Crystal, Space group, Theory, Average volume per atom [Å^3/atom]
TlHPO3, P21/c, DFT-r2SCAN, 15.3